{"formula": "Ca2Ag3TaO6", "sg": "C2/m", "xc": "r²SCAN", "density [g/cm³]": 6.16, "formation energy ΔE_cp relative to the most competing phases [meV/atom]": -4, "cohesion energy [eV per atom]": 5.30}
{"formula": "BaPt2Al2", "sg": "P4/nmm", "xc": "r²SCAN", "density [g/cm³]": 9.18, "formation energy ΔE_cp relative to the most competing phases [meV/atom]": 63, "cohesion energy [eV per atom]": 5.08, "total density of states (TDOS) at E_F [per eV per atom]": 0.51}